First-principles data

compound & system & theory & remark & result \\
\hline
O-O dimer formed by self-trapped holes (peroxide, defect charge +2) in an amorphous oxide with cation ratio In:Ga:Zn = 2:3:1 & on atoms within a few Å of an O site at the top of the valence band, originally bonded to Ga at 1.79 Å, In at 2.06 Å & r2SCAN meta-GGA & a learned potential made the glass; not checked against measurements, and a related check on crystals missed; a single hole may be bound too weakly; one site in one model; includes a lasting rearrangement of the glass & U_eff -0.38 eV \\
neutral Co atom interacting with a second neutral Co atom in vacuum & lowest electronic state found, unrestricted calculation & scalar-relativistic ωB97M-V & unlike r2SCAN's & number of unpaired electrons (n_α − n_β) at r = 1.4 Å 2; number of unpaired electrons (n_α − n_β) at r = 1.8 Å 4; number of unpaired electrons (n_α − n_β) at r = 2 Å 0.00 \\
a-Si3N4 slab terminated by NH2 (4.3 nm⁻²) and NH (4.3 nm⁻²) & reaction N-H* + HfCp2Cl2 → N-Hf(C5H5)2Cl* + HCl (HfCp2Cl2 = dichlorobis(cyclopentadienyl)hafnium) at a full inhibitor layer of acetylacetone (enol) (bound by Hacac + NH2* → C5H7O2* + NH3; 3.4 per nm²), in-plane cell area 1.16 nm², pressure of the gas 10 Pa & transition-state theory on HSE06-D3(BJ)//r2SCAN+rVV10 & not checked against measurements; from a constrained structure, not a true saddle; its edge-sharing tetrahedra may be unusually reactive; one patch of a glass that a learned potential made; the slab has a lower form; with estimated vibrations & log10 of the surface reaction rate constant relative to the adsorbed state, k in s⁻¹, T = 250 °C -76.1 \\
GaN(10-10) clean surface & reaction SiH4(g) → SiH3* + H* (dissociative adsorption; SiH3 goes to the N atom and H to the Ga atom) at two top atoms that surface each other across a trough (bare Ga and bare N), 1.32 nm² slab cell & rev-vdW-DF2//r2SCAN+rVV10 & not checked against measurements & binding energy before reaction (negative if bound) -0.41 eV; reaction energy from separated reactants to product -1.61 eV \\
m-ZrO2(-111) hydroxylated with 4.5 bridging OH nm⁻² & reaction O-[C4H12NSi]* + Zr(NMe2)4 → O-Zr(NMe2)3* + [C4H12NSi]NMe2* (Zr(NMe2)4 = tetrakis(dimethylamido)zirconium) at a full inhibitor layer of bis(dimethylamino)dimethylsilane (bound by SiMe2(NMe2)2 + H* → SiC4H12N* + C2H7N; 2.3 per nm²), less one molecule per cell,, lateral cell area: 1.33 nm² & rev-vdW-DF2//r2SCAN+rVV10 & not checked against measurements; an unconfirmed saddle & ΔE_TS (vs. separated reactants) 2.18 eV; activation energy from the adsorbed state 3.75 eV \\
amorphous In-Ga-Zn oxide (In:Ga:Zn = 4:1:1) & O atom (bonded to 3 In and 1 Zn; 3.44 Å from the defect) at an O vacancy (charge 0; the missing O was bonded to 3 In; nearest metals In at 1.5 Å, In at 1.9 Å, In at 2.9 Å, In at 3.5 Å and In at 3.7 Å) & LAK on r2SCAN geometries & such values missed their lab check; a learned potential made the glass; the structure isn't a minimum in HSE06 & oxygen-17 quadrupolar coupling C_Q 1.71 MHz \\
bare (0001) face of ruthenium & reaction CoCp(CO)2 → C7H4CoO2* + H* (by C-H scission; CoCp(CO)2 = dicarbonyl(cyclopentadienyl)cobalt) at a full inhibitor layer of butanethiol (bound by BuSH → C4H9S* + ½ H2; 5.7 per nm²), less one molecule per cell,, in-plane cell area 1.57 nm², pressure of the gas 10 Pa & transition-state theory on rev-vdW-DF2//r2SCAN+rVV10 & not checked against measurements; assumes that the H is carried off; with estimated vibrations & common logarithm of the net per-site reaction rate in s⁻¹ at 150 °C, competition from other reactions ignored -6.2; common logarithm of the net per-site reaction rate in s⁻¹ at 250 °C, competition from other reactions ignored -5.3; common logarithm of the net per-site reaction rate in s⁻¹ at 350 °C, competition from other reactions ignored -4.7 \\
Si-N cleavage reaction in the SiN_x wet etch by aqueous NH3 (model cluster Si(NH2)2F-NHSiH3) & 3 additional explicit water molecules, 1 M etchant, associative mechanism & r2SCAN-D4/SMD//B3LYP-D4 & this method missed its lab check; in ωB97M-V/SMD it lies below a neighboring minimum, so is no barrier from that side & TS4 Gibbs energy ΔG referenced to the separate reactants at 25 °C (transfer of hydrogen) 50.0 kJ/mol \\